According to r²SCAN+rVV10 with HSE06 band edges, the barium self-interstitial (Ba_i) in Ba2TiS4 (P21/m, monoclinic) (remark: further charges may be stable) has a charge-state transition level (2+/+) referenced to the VBM of 2.46 eV and a charge-state transition level (2+/+) under the CBM of 0.84 eV. According to HSE06, In on Nb's site in InNbO4 (P2/c) has a charge-state transition level (0/−) referenced to the VBM of 1.19 eV, a charge-state transition level (0/−) under the CBM of 3.69 eV, a charge-state transition level (−/2−) referenced to the VBM of 1.40 eV and a charge-state transition level (−/2−) under the CBM of 3.47 eV. At the DD-RSH-CAM level, a nitrogen vacancy defect (v_N) in cubic antiperovskite Ca3PN (remark: further charges may be stable; The perfect crystal gains by a distortion that a defect or a carrier set off in another calculation, so it is probably unstable at 0 K, and these numbers are for the undistorted form) shows a charge-state transition level (2+/+) referenced to the VBM of 0.92 eV, a charge-state transition level (2+/+) under the CBM of 0.93 eV, a charge-state transition level (+/0) referenced to the VBM of 1.85 eV and a charge-state transition level (+/0) under the CBM of 0.00 eV. According to r²SCAN+rVV10 with HSE06 band edges, zinc-site samarium (Sm_Zn) in Zn2SnSe4 (I-4, tetragonal) (site 2a: 0 0 0) (remark: 4f levels left out) has a charge-state transition level (+/0) referenced to the VBM of 1.63 eV, a charge-state transition level (+/0) under the CBM of 0.14 eV, a charge-state transition level (0/−) referenced to the VBM of 1.76 eV and a charge-state transition level (0/−) under the CBM of 0.01 eV. At the HSE06 level, the complex formed by sulfur-site carbon and sulfur-site selenium (C_S–Se_S) in 2H-moly disulfide (remark: C_S–Se_S(-1) has its parts in two layers; C_S–Se_S(-2) has its parts in two layers) shows a charge-state transition level (−/2−) referenced to the VBM of 1.41 eV and a charge-state transition level (−/2−) under the CBM of 0.03 eV. According to HSE06, calcium-site lithium (Li_Ca) in SrCaSn (Pnma, orthorhombic) has a charge-state transition level (0/−) referenced to the VBM of 0.01 eV and a charge-state transition level (0/−) under the CBM of 0.66 eV. At the HSE06 level, phosphorus-site oxygen (O_P) in chalcopyrite-type zinc germanium diphosphide shows a charge-state transition level (+/0) referenced to the VBM of 0.92 eV, a charge-state transition level (+/0) under the CBM of 0.97 eV, a charge-state transition level (0/−) referenced to the VBM of 0.95 eV and a charge-state transition level (0/−) under the CBM of 0.94 eV. According to HSE06, the complex formed by scandium-site silicon and scandium-site zirconium (Si_Sc–Zr_Sc) in bixbyite scandium sesquioxide has a charge-state transition level (2+/+) referenced to the VBM of 4.75 eV, a charge-state transition level (2+/+) under the CBM of 0.94 eV, a charge-state transition level (+/0) referenced to the VBM of 4.77 eV, a charge-state transition level (+/0) under the CBM of 0.93 eV, a charge-state transition level (0/−) referenced to the VBM of 5.34 eV and a charge-state transition level (0/−) under the CBM of 0.35 eV. According to HSE06, Mo on Nb's site in Nb2Pd3Se8 (Pbam) (remark: further charges may be stable) has a charge-state transition level (+/0) referenced to the VBM of 0.61 eV and a charge-state transition level (+/0) under the CBM of 0.39 eV. According to DD-RSH-CAM, an oxygen vacancy defect (v_O) in CsNa8B21O36 (I-4, tetragonal) (at (x, y, z) = (0.1, 0.79, 0.96), Wyckoff 8g) (remark: further charges may be stable) has a charge-state transition level (2+/0) referenced to the VBM of 6.33 eV and a charge-state transition level (2+/0) under the CBM of 3.31 eV. According to HSE06, the complex formed by hafnium-site magnesium and oxygen-site nitrogen (Mg_Hf–N_O) in m-hafnium(IV) oxide (remark: the host may rearrange around Mg_Hf–N_O(+5); Mg_Hf–N_O(+5) may not be converged; Mg_Hf–N_O(+3) has rearranged away from the named sites) has a charge-state transition level (5+/3+) referenced to the VBM of 0.27 eV and a charge-state transition level (5+/3+) under the CBM of 5.42 eV. According to r²SCAN+rVV10 with HSE06 band edges, indium-site tin (Sn_In) in InAl2As3 (Cc, monoclinic) has a charge-state transition level (+/0) referenced to the VBM of 1.72 eV, a charge-state transition level (+/0) under the CBM of 0.31 eV, a charge-state transition level (0/−) referenced to the VBM of 1.94 eV and a charge-state transition level (0/−) under the CBM of 0.09 eV. At the HSE06 level, a silicon vacancy defect (v_Si) in Ba2Si5N8 (Pmn21, orthorhombic) (site 2a: 0 0.6 0.47) shows a charge-state transition level (2+/+) referenced to the VBM of 0.58 eV, a charge-state transition level (2+/+) under the CBM of 3.55 eV, a charge-state transition level (−/2−) referenced to the VBM of 1.98 eV, a charge-state transition level (−/2−) under the CBM of 2.14 eV, a charge-state transition level (2−/3−) referenced to the VBM of 2.07 eV and a charge-state transition level (2−/3−) under the CBM of 2.06 eV. According to r2SCAN, the complex formed by oxygen-site fluorine and a silicon vacancy defect (F_O–v_Si) in α-quartz silicon(IV) oxide has a charge-state transition level (+/0) referenced to the VBM of 1.75 eV, a charge-state transition level (0/−) referenced to the VBM of 2.80 eV and a charge-state transition level (−/2−) referenced to the VBM of 3.56 eV. According to PBE0, the complex formed by oxygen-site nitrogen and an interstitial fluorine atom (N_O–F_i) in monoclinic zirconium(IV) oxide (remark: N_O–F_i(0) can rearrange into a lower defect; N_O–F_i can rearrange into a lower defect) has a charge-state transition level (0/2−) referenced to the VBM of 2.85 eV. According to HSE06, B vacancy in BaHf(BO3)2 (R-3c) (remark: further charges may be stable) has a charge-state transition level (2+/+) referenced to the VBM of 1.13 eV, a charge-state transition level (2+/+) under the CBM of 5.47 eV, a charge-state transition level (+/−) referenced to the VBM of 2.28 eV, a charge-state transition level (+/−) under the CBM of 4.31 eV, a charge-state transition level (−/3−) referenced to the VBM of 2.82 eV and a charge-state transition level (−/3−) under the CBM of 3.77 eV. At the DD-RSH-CAM level, terbium-site zirconium (Zr_Tb) in BaTb2S4 (Pnma, orthorhombic) (multiplicity 4, Wyckoff letter c, fractional position 0.08, 0.25, 0.9) (remark: further charges may be stable; 4f levels left out) shows a charge-state transition level (+/0) referenced to the VBM of 2.74 eV and a charge-state transition level (+/0) under the CBM of 0.30 eV. According to DD-RSH-CAM, tungsten-site nickel (Ni_W) in Ca3WO6 (tricalcium tungstate) (R-3, rhombohedral) (site 3a: 0 0 0) has a charge-state transition level (2−/3−) referenced to the VBM of 3.59 eV, a charge-state transition level (2−/3−) under the CBM of 2.86 eV, a charge-state transition level (3−/4−) referenced to the VBM of 4.55 eV and a charge-state transition level (3−/4−) under the CBM of 1.89 eV. According to PBE0, the complex formed by indium-site hafnium and an indium vacancy defect (Hf_In–v_In) in bixbyite diindium trioxide (remark: the host may rearrange around Hf_In–v_In(+1)) has a charge-state transition level (+/2−) referenced to the VBM of 2.14 eV. According to HSE06, an aluminum vacancy defect (v_Al) in Ag2InAlTe4 (I-4, tetragonal) has a charge-state transition level (0/−) referenced to the VBM of 0.35 eV, a charge-state transition level (0/−) under the CBM of 1.17 eV, a charge-state transition level (−/2−) referenced to the VBM of 0.97 eV, a charge-state transition level (−/2−) under the CBM of 0.55 eV, a charge-state transition level (2−/3−) referenced to the VBM of 1.06 eV and a charge-state transition level (2−/3−) under the CBM of 0.46 eV. According to DD-RSH-CAM, O on N's site in γ-Ge3N4 (Fd-3m) has a charge-state transition level (+/−) referenced to the VBM of 3.55 eV and a charge-state transition level (+/−) under the CBM of 0.29 eV. At the DD-RSH-CAM level, Se vacancy in Mg2Zn3SeS4 (I-4m2) (remark: further charges may be stable) shows a charge-state transition level (2+/0) referenced to the VBM of 2.21 eV, a charge-state transition level (2+/0) under the CBM of 2.05 eV, a charge-state transition level (0/−) referenced to the VBM of 3.97 eV and a charge-state transition level (0/−) under the CBM of 0.28 eV. At the DD-RSH-CAM level, interstitial Si in high-temperature clinoenstatite (MgSiO3) (C2/c) (remark: further charges may be stable) shows a charge-state transition level (4+/2+) referenced to the VBM of 4.20 eV, a charge-state transition level (4+/2+) under the CBM of 4.88 eV, a charge-state transition level (2+/0) referenced to the VBM of 6.08 eV and a charge-state transition level (2+/0) under the CBM of 3.00 eV. According to r²SCAN+rVV10 with HSE06 band edges, calcium-site lanthanum (La_Ca) in CaSn2F6 (P-1, triclinic) has a charge-state transition level (+/0) referenced to the VBM of 3.26 eV and a charge-state transition level (+/0) under the CBM of 1.04 eV.